DFT results

With r2SCAN meta-GGA, we obtain for the gallium–vacancy complex (Ga$_\text{Ge}$–Va$_\text{Ge}$) in Ge a transition level above valence band (-1/-2) of 0.26 eV and a transition level above valence band (-2/-3) of 0.45 eV.
With r2SCAN meta-GGA, we obtain for the (001) surface of CuCr2O4 in I41/amd (ending in Cu over Cr2O4, from the bulk band edges) an ionization potential of 4.49 eV.
With r2SCAN meta-GGA, we obtain for the (0001) surface of AgF (silver fluoride) in P6$_3$/mmc, #194 (top layer half a layer of F, then Ag, from the bulk band edges) an ionization potential of 7.29 eV.
With r2SCAN meta-GGA, we obtain for a random substitutional alloy of Ti$_2$In$_{0.25}$Al$_{0.75}$N in P6$_3$/mmc, #194 a mean nearest neighbour distances (Ti–In) of 2.89 Å, a mean nearest neighbour distances (Ti–Al) of 2.85 Å, a mean nearest neighbour distances (In–In) of 3.06 Å, a mean nearest neighbour distances (In–Al) of 3.02 Å and a mean nearest neighbour distances (Al–Al) of 2.98 Å.
With r2SCAN with HSE06 band edges, we obtain for a vanadium-on-zinc substitution in Zn$_5$Se$_4$S in R3m, #160 (3a position with (x, y, z) = (0, 0, 0.2)) a zero phonon line (hole capture at charge 0) of 1.45 eV, a relaxation energy (hole capture at charge 0) of 0.42 eV, a mean phonon energy (hole capture at charge 0) of 22 meV, a lower bound on the Huang Rhys factor (hole capture at charge 0) of 18.8, a classical barrier to nonradiative capture (hole capture at charge 0) of 0.65 eV and an emission peak if radiative (hole capture at charge 0) of 1.04 eV.
Calculations on electron self-trapping in LaCuHf$_2$N$_4$ (lanthanum copper hafnium nitride) in Cmcm, #63 with r2SCAN meta-GGA (remark: no self-trapped carrier was found) yield a trapping energy of 0.00 eV.
Calculations on interstitial H in vysotskite (PdS) in P42/m with HSE06 hybrid DFT yield a transition level above valence band (+1/0) of 0.83 eV and a transition level below conduction band (+1/0) of 0.02 eV.
With HSE06 hybrid DFT, we obtain for the (001) surface of Zn2GeSiN4 in P21 (ending in N over ZnGe, from the bulk band edges) an ionization potential of 7.00 eV.
Calculations on S on O's site next to Zr on Hf's site in monoclinic HfO2 in P21/c with PBE0 yield a binding energy (positive if they attract) (S_O(+4) + Zr_Hf(0) → S_O–Zr_Hf(+4)) of -0.03 eV, a binding energy (positive if they attract) (S_O(+2) + Zr_Hf(0) → S_O–Zr_Hf(+2)) of 0.04 eV, a binding energy (positive if they attract) (S_O(0) + Zr_Hf(0) → S_O–Zr_Hf(0)) of 0.04 eV and a binding energy (positive if they attract) (S_O(-1) + Zr_Hf(0) → S_O–Zr_Hf(-1)) of 0.32 eV.
With r2SCAN+rVV10, we obtain for a neutral vacant tellurium site in Zn$_2$TeSe in I-42d, #122 (Te-rich conditions) a formation energy of 3.46 eV.
Calculations on F on S's site in Cu2B2SeS3 in C2 (site 4c at 0.25 0.77 0.31) with r2SCAN with HSE06 band edges (remark: further charges may be stable) yield a zero phonon line (hole capture at charge -1) of 1.75 eV, a relaxation energy (hole capture at charge -1) of 0.37 eV, an emission peak if radiative (hole capture at charge -1) of 1.37 eV and an emission width at 300 K (hole capture at charge -1) of 0.36 eV.
Calculations on the (101) surface of Sr-Pd-Pt compound SrPdPt in Imma, #74 (top layer Pt, then Sr) with r2SCAN meta-GGA yield a work function of 3.20 eV.
With r2SCAN meta-GGA, we obtain for the (10-10) surface of Ca$_2$PdAuAs$_2$ (calcium palladium gold arsenide) in P-6m2, #187 (top layer half a layer of PdAs, then AuAs) a work function of 4.93 eV.
Calculations on Al on Si's site in Cu2ZnSiTeS3 in Cm with r2SCAN with HSE06 band edges yield a transition level above valence band (0/-1) of 0.20 eV and a transition level below conduction band (0/-1) of 1.64 eV.
With r2SCAN meta-GGA, we obtain for the (103) surface of SrAg2Al5 in Immm (ending in Ag over 2 Al) an outer atoms move out from slab middle (Ag) of -0.15 Å.
Calculations on the fluorine–silicon complex (F$_\text{O}$–Si$_\text{Ge}$) in alpha-quartz GeO$_2$ in P3$_1$21, #152 with HSE06 hybrid DFT (remark: F_O–Si_Ge(-1) has rearranged away from the named sites) yield a metastable transition level above valence band (0/-1) of 4.28 eV and a metastable transition level below conduction band (0/-1) of 1.18 eV.
With r2SCAN meta-GGA, we obtain for the (001) surface of orthorhombic CoP (top layer P, then Co) a tensile surface stress averaged over directions of 2.4 N/m.
Calculations on the (100) surface of Y-Ir-Ga compound YIrGa in Pnma, #62 (top layer Y, then Ga) with r2SCAN meta-GGA yield an outer atoms move out from slab middle (Y) of -0.21 Å.
Calculations on Zr on Si's site next to interstitial K in alpha-quartz SiO2 in P3221 with HSE06 hybrid DFT (remark: the host may rearrange around Zr_Si–K_i(-1); Zr_Si–K_i(-1) may not be converged; shallow levels aren't counted) yield a lowest stable charge of -1 e.
With r2SCAN meta-GGA, we obtain for a self-trapped electron in NaPbB5O9 in P21/c a trapping energy of 0.92 eV, a level below conduction band of 2.46 eV, a distortion energy of 1.54 eV and a hopping barrier of 0.33 eV.
Calculations on a tantalum-on-gallium substitution in GaAs (gallium arsenide) (growth conditions most conducive to defect formation) with r2SCAN with HSE06 band edges yield a formation energy with Fermi level in mid gap of 2.63 eV.
With r2SCAN meta-GGA, we obtain for the (001) surface of AgScCr$_2$O$_8$·2H$_2$O in P-1, #2 (top layer half a layer of Ag, then O) a tensile surface stress averaged over directions of 0.1 N/m.
Calculations on V$_6$Ga$_2$C (vanadium gallium carbide) in I4/mmm, #139 with r2SCAN meta-GGA yield a calculated band gap of 0.00 eV.
Calculations on a lithium antisite on the niobium site in rhombohedral NbLiO$_3$ in R3c, #161 with HSE06 hybrid DFT (remark: further charges may be stable) yield a transition level above valence band (+4/+1) of 0.83 eV, a transition level below conduction band (+4/+1) of 4.30 eV, a transition level above valence band (+1/0) of 1.83 eV, a transition level below conduction band (+1/0) of 3.29 eV, a transition level above valence band (0/-4) of 2.22 eV and a transition level below conduction band (0/-4) of 2.91 eV.